First-principles data

We ran r2SCAN on La₂Sn₅ (Cmmm) and found that its average Bader charge of La is 1.35 e and its average Bader charge of Sn is -0.54 e.
We ran r²SCAN+U+rVV10 on Cs₃Cu₂CdBr₉ (P3̄m1) and found that its average Bader charge of Cs is 0.84 e, its average Bader charge of Cu is 0.74 e, its average Bader charge of Cd is 1.06 e and its average Bader charge of Br is -0.56 e.
When V₂Rh₃Ir₃ (Amm2) is calculated with r2SCAN, the average Bader charge of V is 1.34 e, the average Bader charge of Rh is -0.32 e and the average Bader charge of Ir is -0.57 e.
We ran r2SCAN on MgTeO₄ (Pbcn) and found that its average Bader charge of Mg is 1.78 e, its average Bader charge of Te is 3.40 e and its average Bader charge of O is -1.30 e.
When AuIrTe₄ (P2/m) is calculated with r²SCAN+rVV10, the average Bader charge of Au is -0.28 e, the average Bader charge of Ir is -0.36 e and the average Bader charge of Te is 0.16 e.
We ran r2SCAN on Ba₂Pd₃CuSn₄ (P4̄m2) and found that its average Bader charge of Ba is 1.28 e, its average Bader charge of Pd is -0.85 e, its average Bader charge of Cu is -0.29 e and its average Bader charge of Sn is 0.08 e.
We ran r2SCAN on Ca₃LaRhO₆ (R3̄c) and found that its average Bader charge of Ca is 1.58 e, its average Bader charge of La is 1.94 e, its average Bader charge of Rh is 1.18 e and its average Bader charge of O is -1.31 e.
When KIrAsO₆ (P312) is calculated with r2SCAN, the average Bader charge of K is 0.90 e, the average Bader charge of Ir is 2.25 e, the average Bader charge of As is 2.80 e and the average Bader charge of O is -0.99 e.
We ran r²SCAN+U on Ce2BrCl5 (Pm) and found that its average Bader charge of Ce is 2.11 e, its average Bader charge of Br is -0.65 e and its average Bader charge of Cl is -0.71 e.
When KAl(BH₄)₄ (Fddd) is calculated with r2SCAN, the average Bader charge of K is 0.89 e, the average Bader charge of Al is 2.46 e, the average Bader charge of B is 1.80 e and the average Bader charge of H is -0.66 e.
When C₁₀H₆Br₂O (P2₁2₁2₁) is calculated with r²SCAN+rVV10, the average Bader charge of C is 0.04 e, the average Bader charge of H is 0.16 e, the average Bader charge of O is -1.20 e and the average Bader charge of Br is -0.08 e.
We ran r2SCAN on VGaAl (Cmmm) and found that its average Bader charge of V is 0.43 e, its average Bader charge of Ga is -1.02 e and its average Bader charge of Al is 0.59 e.
When Ti₂FeIn (P4/mmm) is calculated with r2SCAN, the average Bader charge of Ti is 1.07 e, the average Bader charge of Fe is -1.23 e and the average Bader charge of In is -0.91 e.
We ran r2SCAN on CrTiS3 (R-3) and found that its average Bader charge of Cr is 1.38 e, its average Bader charge of Ti is 1.76 e and its average Bader charge of S is -1.04 e.
We ran r2SCAN on ZrCuSn2 (P4/nmm) and found that its average Bader charge of Zr is 1.38 e, its average Bader charge of Cu is -0.36 e and its average Bader charge of Sn is -0.51 e.
We ran r2SCAN on (H₃O)Zr₂(PO₄)₃ (C2) and found that its average Bader charge of Zr is 2.83 e, its average Bader charge of H is 0.68 e, its average Bader charge of P is 3.91 e and its average Bader charge of O is -1.49 e.